HSE gives the Ni interstitial in alpha-alumina (R-3c) (charge -1, spin 1/2, about C1 symmetry, nucleus: Al with 5 O at 1.79 to 2.15 Å and 1 Ni at 2.18 Å, 2.18 Å from the atom with the most spin) (remark: this charge is never the stable one; the isotropic part lacks core polarization) an a<sub>iso</sub>(²⁷Al) of 117 MHz and a b(²⁷Al) = (A<sub>∥</sub> − A<sub>iso</sub>)/2 of 2.83 MHz. PBEsol on HSE06 geometries gives Sb on N's site in wurtzite AlN (P63mc) (charge +1, spin 1/2, about C3v symmetry, nucleus: Al with 4 N at 1.88 to 1.89 Å, 4.56 Å from the atom with the most spin, mean of 6 alike) (remark: the isotropic part lacks core polarization) an a<sub>iso</sub>(²⁷Al) of 0.92 MHz and a b(²⁷Al) = (A<sub>∥</sub> − A<sub>iso</sub>)/2 of 0.40 MHz.